1. BaMnP2Rh in #119: LDA enthalpy of formation -0.98 eV atom⁻¹
2. Pd2CuSn in I4/mmm: MACE-MPA-0 (machine-learned potential) (remark: without LO-TO splitting) highest optical phonon frequency at Γ 174 cm-1